near-interfacial V_O defect with one Cl atom added, a-Al2O3 on a-In3GaZn2O8, at a depth of 0.4 Å in amorphous In3GaZn2O8 from interface 1 by r2SCAN meta-GGA (remark: one site in one model; a lower structure may be missing; not checked against measurements) → detachment energy of chlorine as a free atom when the Fermi level lies at the valence band edge of amorphous In3GaZn2O8 1.60 eV, energy released on binding a free Cl atom, with the Fermi level at mid-gap of amorphous In3GaZn2O8 2.19 eV, Cl binding energy with EF at the conduction band edge of a-In3GaZn2O8 (free-atom reference, positive = bound) 2.78 eV
an O vacancy with added Cl near the interface of amorphous Al2O3 on amorphous InGaZnO4, 1.2 Å into the amorphous Al2O3 from interface 1 by r2SCAN meta-GGA (remark: one site in one model; includes a wider rearrangement of the stack; a lower structure may be missing; not checked against measurements) → detachment energy of chlorine as a free atom when the Fermi level lies at the valence band edge of amorphous InGaZnO4 0.83 eV, energy released on binding a free Cl atom, with the Fermi level at mid-gap of amorphous InGaZnO4 1.59 eV, Cl binding energy with EF at the conduction band edge of a-InGaZnO4 (free-atom reference, positive = bound) 2.35 eV
an O vacancy with added Cl near the interface of amorphous HfO2 on amorphous InGa3Zn2O8, 0.7 Å into the amorphous InGa3Zn2O8 from interface 1 by r2SCAN meta-GGA (remark: one site in one model; a nearby site is lower; a lower state of another sort isn't counted; a lower structure may be missing; not checked against measurements) → detachment energy of chlorine as a free atom when the Fermi level lies at the valence band edge of amorphous InGa3Zn2O8 0.85 eV, energy released on binding a free Cl atom, with the Fermi level at mid-gap of amorphous InGa3Zn2O8 1.71 eV, Cl binding energy with EF at the conduction band edge of a-InGa3Zn2O8 (free-atom reference, positive = bound) 2.56 eV
near-interfacial V_O defect with one Cl atom added, a-SiO2 on a-InGaZnO4, at a depth of 2.2 Å in amorphous InGaZnO4 from interface 1 by r2SCAN meta-GGA (remark: one site in one model; not checked against measurements) → binding energy of Cl relative to a free Cl atom (positive if bound), charge state +1 before and after binding 4.55 eV
Ga dangling bond (backed by two As and one O) with added Cl near the interface of Al2O3 on cation-terminated In0.5Ga0.5As(001), 0.4 Å inside In0.5Ga0.5As from interface 1, the cation-terminated top In0.5Ga0.5As (001) surface capped by Al2O3 by HSE06 hybrid DFT (remark: one site in one model; the site was built around H, so may be tight; a lower structure may be missing; not checked against measurements) → binding energy of Cl relative to a free Cl atom (positive if bound), charge state 0 before and after binding 3.90 eV, binding energy relative to an isolated Cl atom (positive if bound) with the Fermi level at the valence band maximum of In0.5Ga0.5As 3.06 eV, Cl removal energy referenced to the free atom at EF = (Ec + Ev)/2 of In0.5Ga0.5As (positive if bound) 3.32 eV, binding energy relative to an isolated Cl atom with the Fermi level at the conduction band minimum of In0.5Ga0.5As (positive = bound) 3.58 eV
a Ga dangling bond (backed by three N) with added Cl near the interface of Al2SiO5 on GaN(0001), 0.8 Å into the GaN from interface 1, the Ga face, (0001), of GaN against Al2SiO5 by HISS (remark: one site in one model; the site was built around H, so may be tight; a lower structure may be missing; the passivant also bonds to other atoms; not checked against measurements) → binding energy of Cl relative to a free Cl atom (positive if bound), charge state 0 before and after binding 2.54 eV, Cl removal energy referenced to the free atom at EF = (Ec + Ev)/2 of GaN (positive if bound) 1.16 eV, binding energy relative to an isolated Cl atom with the Fermi level at the conduction band minimum of GaN (positive = bound) 2.54 eV
near-interfacial V_O defect with one Cl atom added, a-Al2O3 on a-InGa3Zn2O8, at a depth of 0.3 Å in amorphous InGa3Zn2O8 from interface 1 by HSE06 hybrid DFT (remark: one site in one model; not checked against measurements) → binding energy of Cl relative to a free Cl atom (positive if bound), charge state +1 before and after binding 3.24 eV
Ga dangling bond (backed by three N) with added Cl near the interface of Al2O3 on Al0.25Ga0.75N(0001), depth 0.8 Å in the Al0.25Ga0.75N, Ga-polar (0001) face against Al2O3, interface 1 by r2SCAN meta-GGA (remark: one site in one model; the site was built around H, so may be tight; a lower structure may be missing; not checked against measurements) → binding energy of Cl relative to a free Cl atom (positive if bound), charge state 0 before and after binding 3.09 eV, binding energy relative to an isolated Cl atom (positive if bound) with the Fermi level at the valence band maximum of Al0.25Ga0.75N 0.78 eV, Cl removal energy referenced to the free atom at EF = (Ec + Ev)/2 of Al0.25Ga0.75N (positive if bound) 2.23 eV, binding energy relative to an isolated Cl atom with the Fermi level at the conduction band minimum of Al0.25Ga0.75N (positive = bound) 3.01 eV
Si4O5N2 on Si(001), Si dangling bond (backed by three Si, a centre of the Pb family) with added Cl near the interface, 0.9 Å into the Si from interface 1 by HSE06 hybrid DFT (remark: one site in one model; the site was built around H, so may be tight; a lower structure may be missing; not checked against measurements) → binding energy of Cl relative to a free Cl atom (positive if bound), charge state 0 before and after binding 2.24 eV, E_bind (isolated Cl atom reference, EF = E_VBM(Si), > 0 if bound) 2.24 eV, binding energy referenced to a single Cl atom in vacuum (Fermi level midway between the Si VBM and CBM, positive for exothermic binding) 2.24 eV, Cl detachment energy to a free atom (electron chemical potential at the Si conduction band bottom, positive if bound) 2.19 eV
a Si dangling bond (backed by three N) with added Cl near the interface of SiO2 on Si3N4, 6.8 Å into the amorphous Si3N4 from interface 1 by HSE06 hybrid DFT (remark: one site in one model; a nearby site is lower; a lower state of another sort isn't counted; the site was built around H, so may be tight; a lower structure may be missing; not checked against measurements) → binding energy of Cl relative to a free Cl atom (positive if bound), charge state 0 before and after binding 3.59 eV
Si dangling bond (backed by two Si and one Ge) with added Cl near the interface of HfO2/SiO2 on Si0.75Ge0.25(001) strained to Si, 0.5 Å into Si0.75Ge0.25 from interface 1 (top (001) face of Si0.75Ge0.25, in contact with SiO2) by r2SCAN meta-GGA (remark: one site in one model; the site was built around H, so may be tight; a lower structure may be missing; not checked against measurements) → binding energy of Cl relative to a free Cl atom (positive if bound), charge state 0 before and after binding 4.15 eV, binding energy relative to an isolated Cl atom (positive if bound) with the Fermi level at the valence band maximum of Si0.75Ge0.25 4.15 eV, Cl removal energy referenced to the free atom at EF = (Ec + Ev)/2 of Si0.75Ge0.25 (positive if bound) 4.15 eV, binding energy relative to an isolated Cl atom with the Fermi level at the conduction band minimum of Si0.75Ge0.25 (positive = bound) 3.93 eV
near-interfacial V_O defect with one Cl atom added, a-HfO2 on a-In2O3, at a depth of 2.0 Å in amorphous HfO2 from interface 1 by r2SCAN meta-GGA (remark: one site in one model; a lower structure may be missing; not checked against measurements) → binding energy of Cl relative to a free Cl atom (positive if bound), charge state +2 before and after binding 0.87 eV, Cl binding energy with EF at the conduction band edge of a-In2O3 (free-atom reference, positive = bound) 1.75 eV
near-interfacial V_O defect with one Cl atom added, a-HfO2 on a-In3GaZn2O8, at a depth of 0.5 Å in amorphous In3GaZn2O8 from interface 1 by HISS (remark: one site in one model; not checked against measurements) → binding energy of Cl relative to a free Cl atom (positive if bound), charge state +1 before and after binding 3.91 eV, Cl binding energy with EF at the conduction band edge of a-In3GaZn2O8 (free-atom reference, positive = bound) 2.40 eV
SiO2/Si(001), Si dangling bond (backed by three Si, a model of the Pb1 centre) with added Cl near the interface, depth in Si = 0.7 Å, relative to interface 2 by HISS (remark: one site in one model; the site was built around H, so may be tight; a lower structure may be missing; not checked against measurements) → binding energy of Cl relative to a free Cl atom (positive if bound), charge state 0 before and after binding 3.68 eV, E_bind (isolated Cl atom reference, EF = E_VBM(Si), > 0 if bound) 3.68 eV, binding energy referenced to a single Cl atom in vacuum (Fermi level midway between the Si VBM and CBM, positive for exothermic binding) 3.68 eV, Cl detachment energy to a free atom (electron chemical potential at the Si conduction band bottom, positive if bound) 3.56 eV
Si DB (Ge, O and Si back bonds) + Cl near the interface of HfO2/SiO2 with Si0.5Ge0.5(001) pseudomorphic to Si, 0.6 Å into Si0.5Ge0.5 from interface 1 (top (001) face of Si0.5Ge0.5, in contact with SiO2) by r2SCAN meta-GGA (remark: one site in one model; the site was built around H, so may be tight; a lower structure may be missing; not checked against measurements) → binding energy of Cl relative to a free Cl atom (positive if bound), charge state 0 before and after binding 3.97 eV, binding energy relative to an isolated Cl atom (positive if bound) with the Fermi level at the valence band maximum of Si0.5Ge0.5 3.97 eV, Cl removal energy referenced to the free atom at EF = (Ec + Ev)/2 of Si0.5Ge0.5 (positive if bound) 3.97 eV, binding energy relative to an isolated Cl atom with the Fermi level at the conduction band minimum of Si0.5Ge0.5 (positive = bound) 3.97 eV
complex of Cl with a Si dangling bond (three Si neighbors) in the vicinity of the Si(001)/Al2O3 interface, 0.9 Å into the silicon from its upper (001) interface with Al2O3 (interface 1) by HSE06 hybrid DFT (remark: one site in one model; the site was built around H, so may be tight; a lower structure may be missing; not checked against measurements) → binding energy of Cl relative to a free Cl atom (positive if bound), charge state -1 before and after binding 1.64 eV